Q: What does r2SCAN give for clinoatacamite ClCu₂H₃O₃?
A: The net spin moment is 0.00 μB/atom.

Q: What does r2SCAN+U give for NiO₆Ra₂W [Fm-3m, no. 225]?
A: The net spin moment is 0.00 μB/atom.

Q: What does r2SCAN+rVV10 give for Br₂Cl₈Os [C2/m, no. 12]?
A: The net spin moment is 0.00 μB/atom.

Task: estimate the r2SCAN result for CrMo₃V₄ [P4/mmm, no. 123].
Answer: net spin moment 0.04 μB/atom

Q: What does r2SCAN give for AgF₅Zn [P-1, no. 2]?
A: The net spin moment is 0.00 μB/atom.

Task: estimate the r2SCAN result for Cs2CuCl2F4 [I4/mmm].
Answer: net spin moment 0.00 μB/atom

Task: estimate the r2SCAN result for AgBa₁₂Pd₆ [Im-3, no. 204].
Answer: net spin moment 0.14 μB/atom

Task: estimate the r2SCAN result for Ge₂MnRhYb [I-4m2, no. 119].
Answer: net spin moment 0.00 μB/atom

Task: estimate the r2SCAN+U+rVV10 result for Br₅FeRbSr [C2/c, no. 15].
Answer: net spin moment 0.00 μB/atom

Q: What does r2SCAN give for Mg2Co [I4/mcm]?
A: The net spin moment is 0.39 μB/atom.

Q: What does r2SCAN give for CGeMn₂SiY₂ [Cm, no. 8]?
A: The net spin moment is 0.01 μB/atom.

Q: What does r2SCAN give for Au₂MnPd₃ [Cmmm, no. 65]?
A: The net spin moment is 0.81 μB/atom.

Task: estimate the r2SCAN result for Cu₃Ir₂ [R-3m, no. 166].
Answer: net spin moment 0.00 μB/atom

Q: What does r2SCAN give for CrPt₂V [Cmmm, no. 65]?
A: The net spin moment is 0.00 μB/atom.

Q: What does r2SCAN give for Y3MgZn [Cmcm]?
A: The net spin moment is 0.00 μB/atom.

Q: What does r2SCAN give for TaTiV₄ [F-43m, no. 216]?
A: The net spin moment is 0.24 μB/atom.